Calculated properties

| Formula | Space group | experiment | Functional | Bulk elastic modulus [GPa] |
|---|---|---|---|---|
| ZnIr6 | I4/mmm | - | r2SCAN | 313 |
| Ni2Cu2Be3Si | Pn-3m | - | r2SCAN | 184 |
| Pd9Hf3K2P7 | P-6 | - | r2SCAN | 125 |
| WV | Cmmm | - | r2SCAN | 255 |
| SnZn3Ni4 | C2/m | - | r2SCAN | 159 |
| Sn4Au4Hf3 | Cm | - | r2SCAN | 106 |
| Ta2SiC | P63/mmc | - | r2SCAN | 237 |
| NaCl-type ThN | - | bulk modulus = 175 GPa (298 K) | r2SCAN | 186 |